1. trigonal Sn₂Ti₂AsSe₇ in P3m1, middle pair: PBE+D3(BJ) lattice parameter a 7.345 Å, c 11.74 Å, shortest As–As distance 5.002 Å
2. 4H-metallic silver, point defect Pt_Ag (site 2 of 2), 1 in 36: GGA-PBE lattice parameter a 2.935 Å, c 9.546 Å, ⟨dNN⟩ (dopant site, 12-fold coordination) 2.913 Å, ΔV_atom/V_atom -0.420 %
3. Sn3Ge3N8 in P-6, C substituting for N (next to 3 Sn), 1 in 16: GGA-PBEsol lattice parameter a 8.496 Å, c 3.231 Å, ⟨dNN⟩ (dopant site, 3-fold coordination) 2.085 Å, ΔV_atom/V_atom 1.218 %
4. trigonal SnInAu in P3m1: GGA-PBE lattice parameter a 3.772 Å, c 6.133 Å, density 9.460 g cm⁻³, mean nearest-neighbor separation 2.844 Å, minimum interatomic distance 2.837 Å